Simulation summary

hydroxylated (101) face of α-cristobalite SiO2 with 4.9 OH nm⁻² present as single silanols, band of the O-H stretch of hydrogen-bonded OH bonded to Si (the lower in wavenumber of 2 such; one mode per cell) at the reacting site after the step Hf-O-H* + SiCl4 → Hf-O-SiCl3* + HCl (earlier: HfCl4 binds at O-H and loses Cl as HCl, then H2O replaces the grafted group's Cl with OH, releasing HCl (three times)), cell area 1.6 nm²; DFT-PBEsol (remark: such values missed their lab check in r2SCAN+rVV10; the product may have lower forms); harmonic wavenumber 3134 cm-1
bare Si(100), with buckled dimers (p(2×2)), band of the symmetric C-H stretch of CH3 bonded to N (2 modes per cell) at the reacting site after the step SiMe3(NMe2) → SiMe3* + NMe2*, 1.2 nm² cell; rev-vdW-DF2 (remark: the product may have lower forms); harmonic wavenumber (intensity-weighted mean) 2857 cm-1